Simulation summary

CoNi2CuSn4 in #156 was studied in rVV10, where its density of states within about 0.2 eV of the Fermi level equals 0.588 states/eV per atom. Within BEEF-vdW, MgCo6GaC2 in #225 (uniaxial [111] strain of +3%, laterally clamped) is found to have a density of states within about 0.2 eV of the Fermi level of 0.669 states/eV per atom, a spin polarisation near the Fermi level of -42.51 % and a largest spin moment on one atom of 0.230 μB. Within DFT (PBEsol), TiNb4N5 in #12 (at 3 GPa) is found to have a density of states within about 0.2 eV of the Fermi level of 0.409 states/eV per atom. Within DFT (PBEsol), eta-AuSn4 in #68 (uniaxial [100] strain of +3.6%, laterally clamped) is found to have a density of states within about 0.2 eV of the Fermi level of 0.488 states/eV per atom and a uniaxial stress, positive in tension of 3.076 GPa. Within r2SCAN+D3(BJ), Sc4W3S in #65 is found to have a density of states within about 0.2 eV of the Fermi level of 0.683 states/eV per atom. Within HSE06 hybrid DFT, TaAu2 in #71 is found to have a density of states within about 0.2 eV of the Fermi level of 0.239 states/eV per atom, a mean Fermi velocity of 6.691 10⁵ m/s, a shear modulus (Hill average) of 74.95 GPa, a Young's modulus (Hill average) of 200.7 GPa, a Poisson's ratio (Hill average) of 0.339 and a longitudinal speed of sound in a polycrystal of 4.061 km/s. Within r2SCAN meta-GGA, CoNi4Al5 in #156 is found to have a density of states within about 0.2 eV of the Fermi level of 0.571 states/eV per atom, a spin polarisation near the Fermi level of -27.05 % and a largest spin moment on one atom of 1.568 μB. Within AM05, MnAg2 in #12 is found to have a density of states within about 0.2 eV of the Fermi level of 0.561 states/eV per atom and a largest spin moment on one atom of 4.114 μB. VS in #225 was studied in DFT (PBEsol) (remark: not the ground state), where its density of states within about 0.2 eV of the Fermi level equals 1.603 states/eV per atom, its mean Fermi velocity equals 2.643 10⁵ m/s, its spin polarisation near the Fermi level equals 53.69 %, its largest spin moment on one atom equals 1.480 μB and its energy relative to the Pnma structure equals 424.6 meV/atom. Within DFT-LDA, Cu2SnSe2Te in Imm2 is found to have a density of states within about 0.2 eV of the Fermi level of 0.090 states/eV per atom. Co2Sn3Pb in Fmm2 was studied in r2SCAN meta-GGA, where its density of states within about 0.2 eV of the Fermi level equals 0.496 states/eV per atom, its shear modulus (Hill average) equals 52.65 GPa, its Young's modulus (Hill average) equals 135.4 GPa, its Poisson's ratio (Hill average) equals 0.286, its longitudinal speed of sound in a polycrystal equals 4.169 km/s and its transverse speed of sound in a polycrystal equals 2.283 km/s. Within vdW-DF-C09, Ti5In2 in #12 (-1% strain applied along the [001] axis) is found to have a density of states within about 0.2 eV of the Fermi level of 1.054 states/eV per atom.